{"compound": "HfSe4Sn", "space_group": "P-3m1, No. 164", "system": "substitutional Te impurity at the Se site (next to 3 Hf), 1 in every 16 substituted", "method": "MACE-MPA-0+D3(BJ) (machine-learned potential)", "substitution energy [eV]": 0.81}
{"compound": "Hf2N4TiZr", "space_group": "P-1, No. 2", "system": "substitutional S impurity at the N site (next to 3 Hf, 1 Ti and 2 Zr), 1 in every 16 substituted", "method": "r2SCAN", "remark": "doubtful", "substitution energy [eV]": 2.72}
{"compound": "4H-silicon carbide", "system": "substitutional Ga impurity at the Si site (site 2 of 2), 1 in every 16 substituted", "method": "MACE-MPA-0 (machine-learned potential)", "substitution energy [eV]": 1.60}
{"compound": "Ge2SiSn3", "space_group": "P3m1, No. 156", "system": "substitutional Bi impurity at the Sn site (next to 3 Ge and 1 Sn), 1 in every 12 substituted", "method": "PET-MAD-S 1.6 (machine-learned potential)", "substitution energy [eV]": 0.62}
{"compound": "N3NbTa2", "space_group": "P-62m, No. 189", "system": "substitutional Sb impurity at the Nb site, 1 in every 6 substituted", "method": "PBE", "remark": "doubtful: it includes the strain energy of another functional's geometry", "substitution energy [eV]": 6.97}
{"compound": "rock-salt TiC", "space_group": "Fm-3m", "system": "W substituting for Ti, 1 in 16", "method": "PBE", "substitution energy [eV]": 0.90}
{"compound": "LiCl (lithium chloride)", "space_group": "R-3m, No. 166", "system": "substitutional Zn impurity at the Li site, (111)-oriented, in-plane biaxial strain of +1%, 1 of 16 sites doped", "method": "WC", "remark": "doubtful: it includes the strain energy of another functional's geometry", "substitution energy [eV]": 4.22}
{"compound": "InGa3O6", "space_group": "R3", "system": "Si substituting for Ga (site 3 of 3), 1 in 12", "method": "PBEsol", "substitution energy [eV]": -0.54}